Within r2SCAN, Sc7Pd39Sn8SiB [Imm2, No. 44] is found to have an E_form of -0.64 eV per atom.
Within r2SCAN, Co2GeO6 [P42/mnm] is found to have an E_form of -1.30 eV per atom.